{"compound": "Cu4O3", "space_group": "I41/amd", "method": "DFT (PBE)", "remark": "in its own antiferromagnetic order", "magnetic moment [μB per atom]": 0.00}
{"compound": "La3Si2", "space_group": "P4/mbm, tetragonal", "method": "PBE+D3", "magnetic moment [μB per atom]": 0.00}
{"compound": "AuCu3-type YPd3", "method": "DFT (PBE)", "magnetic moment [μB per atom]": 0.00}
{"compound": "A-type cerium(III) oxide", "method": "AM05", "magnetic moment [μB per atom]": 0.40}
{"compound": "hauerite (manganese disulfide)", "method": "r2SCAN+D4", "remark": "in its own antiferromagnetic order", "magnetic moment [μB per atom]": 0.00}
{"compound": "Sc2Co", "space_group": "I4/mcm, tetragonal", "method": "r2SCAN meta-GGA", "remark": "in its own antiferromagnetic order", "magnetic moment [μB per atom]": 0.00}
{"compound": "chalcanthite (CuSO4·5H2O)", "method": "r2SCAN+D3", "magnetic moment [μB per atom]": 0.05}
{"compound": "sursassite (Mn2Al3Si3O11(OH)3)", "method": "r2SCAN+rVV10", "remark": "in its own antiferromagnetic order", "magnetic moment [μB per atom]": 0.00}
{"compound": "hexagonal Ce3Al", "method": "r2SCAN+D3", "remark": "in its own antiferromagnetic order", "magnetic moment [μB per atom]": 0.00}
{"compound": "NaCl-type ytterbium arsenide", "method": "r2SCAN+D4", "remark": "in its own antiferromagnetic order", "magnetic moment [μB per atom]": 0.00}
{"compound": "dichromium nitride", "space_group": "P-31m, trigonal", "method": "HSE06 hybrid DFT", "magnetic moment [μB per atom]": 0.07}
{"compound": "rock-salt vanadium monoxide", "space_group": "Fm-3m, cubic", "method": "r2SCAN0", "remark": "in its own antiferromagnetic order", "magnetic moment [μB per atom]": 0.00}